Computed values

- Bi11O16(PO4) (space group P1): r2SCAN shortest P–O bond length 1.52 angstrom, shortest Bi–O bond length 2.06 angstrom
- K6HBr5 (space group C2/m): r²SCAN+rVV10 shortest K–H bond length 3.05 angstrom, shortest K–Br bond length 3.21 angstrom
- monoclinic MnCl6F2 (space group #12): r²SCAN+rVV10 shortest Mn–F bond length 1.85 angstrom, closest Cl–Cl contact distance 2.01 angstrom, shortest Mn–Cl bond length 2.27 angstrom
- monoclinic Hg3Tl2S4 (space group #15): r²SCAN+rVV10 shortest Hg–S bond length 2.36 angstrom, shortest Tl–S bond length 2.94 angstrom
- orthorhombic V2Si (space group #62): r2SCAN shortest V–Si bond length 2.40 angstrom
- orthorhombic NiMgSi3 (space group #65): r2SCAN shortest Ni–Si bond length 2.22 angstrom, shortest Mg–Ni bond length 2.90 angstrom
- BaNiZn3 (space group Pm-3m): r2SCAN shortest Ni–Zn bond length 2.36 angstrom, shortest Ba–Zn bond length 3.34 angstrom
- orthorhombic SnIn2I2Cl2 (space group #71): r²SCAN+rVV10 shortest Sn–Cl bond length 2.84 angstrom, shortest Sn–I bond length 3.13 angstrom, shortest In–I bond length 3.27 angstrom
- tetragonal PaFr3F8 (space group #139): r2SCAN shortest Pa–F bond length 2.22 angstrom, shortest Fr–F bond length 3.09 angstrom
- monoclinic Mo2CuBa2F14 (space group #15): r²SCAN+U shortest Cu–F bond length 1.83 angstrom, shortest Mo–F bond length 1.90 angstrom, shortest Ba–F bond length 2.55 angstrom
- monoclinic TiPu2Tl3S6 (space group #12): r2SCAN shortest Ti–S bond length 2.55 angstrom, shortest Pu–S bond length 2.77 angstrom, shortest Tl–S bond length 3.17 angstrom
- hexagonal Al5Ba5Ge (space group #187): r2SCAN closest Al–Al contact distance 2.70 angstrom, shortest Ba–Al bond length 3.46 angstrom, shortest Ba–Ge bond length 3.46 angstrom, closest Ba–Ba contact distance 3.72 angstrom
- monoclinic ZnSrTlBr5 (space group #15): r²SCAN+rVV10 shortest Zn–Br bond length 2.41 angstrom, shortest Sr–Br bond length 2.91 angstrom, shortest Tl–Br bond length 3.16 angstrom
- rhombohedral Cu5Ni12Ca2 (space group #166): r2SCAN closest Cu–Cu contact distance 2.35 angstrom, shortest Ni–Cu bond length 2.36 angstrom, closest Ni–Ni contact distance 2.39 angstrom, shortest Ca–Cu bond length 2.95 angstrom
- Ca2Au4ZnSi3 (space group P-4m2): r2SCAN shortest Au–Si bond length 2.41 angstrom, shortest Au–Zn bond length 2.56 angstrom, shortest Ca–Si bond length 3.26 angstrom
- RaSrCl4 (space group P4/mmm): r²SCAN+rVV10 shortest Sr–Cl bond length 3.06 angstrom, shortest Ra–Cl bond length 3.20 angstrom
- triclinic Mn3Nd2Sb4S12 (space group #2): r2SCAN shortest Mn–S bond length 2.44 angstrom, shortest Sb–S bond length 2.48 angstrom, shortest Nd–S bond length 2.90 angstrom
- monoclinic PuCeCa2N4 (space group #10): r2SCAN shortest Pu–N bond length 2.36 angstrom, shortest Ce–N bond length 2.40 angstrom, shortest Ca–N bond length 2.56 angstrom
- tetragonal SnPd6Mn (space group #123): r2SCAN shortest Mn–Pd bond length 2.76 angstrom, closest Pd–Pd contact distance 2.76 angstrom, shortest Pd–Sn bond length 2.81 angstrom
- rhombohedral SrSn4P6O24 (space group #148): r2SCAN shortest P–O bond length 1.52 angstrom, shortest Sn–O bond length 2.00 angstrom, shortest Sr–O bond length 2.58 angstrom
- orthorhombic Ag2Ca (space group #74): r2SCAN closest Ag–Ag contact distance 2.74 angstrom, shortest Ca–Ag bond length 3.22 angstrom
- triclinic Sc2SiO7C (space group #2): r2SCAN shortest C–O bond length 1.27 angstrom, shortest Si–O bond length 1.61 angstrom, shortest Sc–O bond length 2.07 angstrom
- monoclinic SnInCa2 (space group #11): r2SCAN shortest In–Sn bond length 2.92 angstrom, shortest Ca–In bond length 3.26 angstrom, shortest Ca–Sn bond length 3.31 angstrom
- rhombohedral YNaTeS (space group #160): r²SCAN+rVV10 shortest Y–S bond length 2.78 angstrom, shortest Na–S bond length 2.98 angstrom, shortest Y–Te bond length 3.05 angstrom